Simulation summary

Compound  System  Theory  Remark  Result
amorphous SiO$_{2}$ with 4.1 OH/nm²  Mo(CO)6 adsorbed on a full inhibitor layer of trimethoxy(propyl)silane (bound by Si(nPr)(OMe)3 + H* → SiC5H13O2* + CH4O; 2.8 per nm²), less one molecule per cell,, surface cell area 1.45 nm²  transition-state theory on ωB97M-V//r2SCAN+rVV10  not checked against measurements; one patch of a glass that a learned potential made; the slab has a lower form; with estimated vibrations  Arrhenius E$_{a}$ for molecular desorption at 250 °C 0.65 eV; log10[k$_{des}$,mol (s⁻¹)] at 150 °C 8.7; log10[k$_{des}$,mol (s⁻¹)] at 250 °C 10.2; log10[k$_{des}$,mol (s⁻¹)] at 350 °C 11.2
otherwise bare GaP(001)(2×4) mixed-dimer surface  reaction H2(g) + CH3* → H* + CH4(g) (exchange with a surface group; the molecule's H atom bonds to the surface group's C atom, and the rest of the molecule stays on the surface) at a surface Ga atom, neighbouring P atom carrying H, lateral cell area 2.36 nm²  r2SCAN+rVV10  -  TS distance between the H and C atoms that become bonded 1.48 angstrom; TS bond length of the H–H bond that is cleaved 1.09 angstrom; d(Ga–C) at the TS (bond cleaved) 2.21 angstrom; lower bound on the TS imaginary frequency 1440 1/cm
amorphous Al$_{2}$O$_{3}$ with 7.2 OH/nm²  reaction AsH3 → AsH2* + H*, surface cell area 1.11 nm²  optB88-vdW//r2SCAN+rVV10  r2SCAN+rVV10 missed its lab check on barriers; one patch of a glass that a learned potential made; the slab has a lower form  activation energy from the adsorbed state 1.88 eV; TS energy relative to separated reactants 1.46 eV
I atom transfer from adsorbed SiCl$_{2}$I$_{2}$ to the Si-terminated TaSi$_{2}$(10-12) surface, leaving SiCl$_{2}$I*  -  rev-vdW-DF2  this method missed its lab check  intrinsic activation energy of the surface step, from the adsorbed reactant 0.12 eV; apparent activation energy relative to the gas-phase reactant -0.47 eV
N(CH$_{3}$)$_{2}$ on Si-terminated hexagonal MoSi$_{2}$(10-11)  -  RPBE//rev-vdW-DF2  the same calculation in rev-vdW-DF2 missed its lab check  E$_{f}$ [CH$_{4}$(g)/NH$_{3}$(g)/H$_{2}$(g) reference] 1.94 eV
bare (110) face of molybdenum  bis(ethylbenzene)molybdenum adsorbed on a full inhibitor layer of trimethoxy(propyl)silane (bound by Si(nPr)(OMe)3 → SiC5H13O2* + CH2O* + ½ H2; 2.0 per nm²), surface cell area 1.54 nm²  r2SCAN+rVV10  not checked against measurements  adsorption energy for molecular (undissociated) adsorption, negative if favourable -0.85 eV
MoP (0001) twin boundary (WC type)  -  PBEsol + Landauer transport  the same calculation in r2SCAN missed its lab check on pure metals' clean boundaries  specific resistance (resistance × area) 0.166 fΩ m²; R̄ 11.1 %; ballistic Landauer conductance per unit area 0.6712 ×10¹⁵ S/m²
a-Si$_{3}$N$_{4}$ slab terminated by NH$_{2}$ (4.3 nm⁻²) and NH (4.3 nm⁻²)  reaction N-H* + Hf(NMe2)4 → N-Hf(NMe2)3* + HNMe2 (Hf(NMe2)4 = tetrakis(dimethylamido)hafnium) at a full inhibitor layer of pivalic acid (bound by tBuCOOH + NH2* → C5H9O2* + NH3; 3.4 per nm²), supercell area 1.16 nm², p$_{gas}$ = 10 Pa  transition-state theory on HSE06-D3(BJ)//r2SCAN+rVV10  not checked against measurements; from a constrained structure, not a true saddle; its edge-sharing tetrahedra may be unusually reactive; one patch of a glass that a learned potential made; the slab has a lower form; with estimated vibrations  lg(k/s⁻¹) for the reaction starting from the adsorbed state, 250 °C -82.8
hydroxylated (-111) face of monoclinic-phase HfO$_{2}$ bearing 2.3 terminal and 2.3 bridging OH groups per square nanometer  C atom (bonded to 3 H and C; one of 3 alike) of intact adsorbed (2,4-dimethylpentadienyl)(ethylcyclopentadienyl)ruthenium, at a coverage of 0.76/nm²  r2SCAN ΔSCF on r2SCAN+rVV10 geometries  its lab check passed, but had no case like this  C 1s XPS binding energy referred to the vacuum level of the surface before adsorption and calibrated to a single measured peak 290.00 eV
gas-phase reaction HN(CH3)2 + cyclo[OSiH2OSiH2OSiH2OSiH2] → CH3N(CH3)SiH2OSiH2OSiH2OSiH2OH  second reactant: a molecular model of a siloxane ring of four Si; surface modeled: silica  transition-state theory with Eckart tunneling on ωB97M-V//ωB97X-D3(BJ)  not checked against measurements  log10 of the high-pressure-limit rate constant (cm³ molecule⁻¹ s⁻¹) at 100 °C -27.7; log10 of the high-pressure-limit rate constant (cm³ molecule⁻¹ s⁻¹) at 200 °C -25.1; log10 of the high-pressure-limit rate constant (cm³ molecule⁻¹ s⁻¹) at 300 °C -23.3; log10 of the high-pressure-limit rate constant (cm³ molecule⁻¹ s⁻¹) at 400 °C -22.0
process e⁻ + Cr(CO)$_{6}$ → Cr(CO)$_{5}$⁻ + CO (DEA, gas phase)  -  PBE0-D3(BJ)//ωB97X-D3(BJ)  not checked against measurements  minimum energy thermochemically required for the reaction at 0 K -0.34 eV
Si0.5Ge0.5(100)-(2×1), with one H on each dimer atom, then modified (added HF: 2.4 per nm²)  recoil ejection of GeH2 from the surface, kick along the outward normal to the group GeH2 as a whole, which has 1 Ge-Si and 1 Ge-Ge bonds to the surface and whose Ge lies 2.98 Å below the highest atom, 1.22 nm² cell at 0 K, one trajectory after a recoil of 5.64 eV  r2SCAN molecular dynamics  -  net restoring force F acting on the recoiling GeH$_{2}$ at 14.8 fs 2.78 eV/Å; net restoring force F acting on the recoiling GeH$_{2}$ at 29.8 fs 3.30 eV/Å; net restoring force F acting on the recoiling GeH$_{2}$ at 49.3 fs 3.05 eV/Å; net restoring force F acting on the recoiling GeH$_{2}$ at 80.8 fs 1.20 eV/Å; net restoring force F acting on the recoiling GeH$_{2}$ at 137.8 fs 0.48 eV/Å; net restoring force F acting on the recoiling GeH$_{2}$ at 223.3 fs 0.03 eV/Å
4-atom In cluster on bare NiSi(010), in the setting Pnma, whose b is the shortest axis  lowest-lying isomer found, unreacted with the support  r2SCAN+rVV10  this method missed its lab check; a larger cell may hold a lower, longer shape; the thin slab distorts; the surface is metastable, as it has a lower form  average adatom–adatom binding energy per atom of the cluster, isolated-adatom reference (positive = attractive) -0.18 eV; detachment energy of one atom to an isolated adatom -0.50 eV; E$_{b}$ = (E$_{slab}$ + n E$_{atom}$ − E$_{cluster}$/slab)/n 3.28 eV; fragmentation energy, N → 2 + 2 atoms, both fragments adsorbed -0.47 eV
L21 LuCu$_{2}$In  r2SCAN-relaxed structure  r2SCAN with spin–orbit coupling  -  ρ₀λ product (constant mean free path approximation) 13.8 ×10⁻¹⁶ Ω m²
gas-phase reaction Zr(OMe)3(OSiMe3) → Zr(OMe)3 + OSiMe3  -  PBE0-D3(BJ)  not checked against measurements  enthalpy of bond dissociation at 298 K 529.4 kJ/mol; entropy of reaction at 298 K and 1 bar 194 J/(mol K)
free pair of neutral phosphorus and scandium atoms  ΔE = E$_{pair}$ − ΣE_atom, lowest electronic state identified  scalar-relativistic MP2  not checked against measurements  energy relative to the separated atoms at R = 0.15 Å 10957.4 eV; energy relative to the separated atoms at R = 0.2 Å 6278.3 eV; energy relative to the separated atoms at R = 0.25 Å 3989.4 eV; energy relative to the separated atoms at R = 0.35 Å 1885.5 eV; energy relative to the separated atoms at R = 0.4 Å 1326.5 eV; energy relative to the separated atoms at R = 0.45 Å 962.6 eV